Computed values

When Hf2CuP in P2_1/m is calculated with r2SCAN, the reflectance at 450 nm is 42 %, the reflectance at 550 nm is 41 %, the reflectance at 633 nm is 42 % and the reflectance at 650 nm is 43 %.

We ran r2SCAN on VCrC in P2_12_12 and found that its ρλ along the worst axis is 29.6 ×10⁻¹⁶ Ω m².